DFT results

With r2SCAN+rVV10, we obtain for a Pm3̄m HfRu (111)/R3̄m Pt₃Te₄ (0001) junction a work of separation per unit area of 2.42 J/m^2, a shortest film–substrate distance of 2.60 Å and a contact potential difference of -0.55 eV. With r2SCAN+rVV10, we obtain for an I4̄2d AgGaSe₂ (110)/I4̄2d AgInS₂ (110) junction, lattice match 2 a work of separation per unit interface area of 1.05 J/m^2, a shortest cross-interface distance d_min of 2.29 Å and a potential step due to the interface dipole of -0.04 eV. With r2SCAN+rVV10, we obtain for P213 PtAl(100) on Fm-3m RbI(100) (remark: this method failed a lab check: work of separation) a work of separation per unit area of 0.43 J/m^2. With r2SCAN+rVV10, we obtain for a P6₃/mmc AuSn (101̄1)/I4/m Ti₄O₅ (001) junction a work of separation per unit area of 1.42 J/m^2, a shortest film–substrate distance of 2.62 Å and a contact potential difference of 2.34 eV.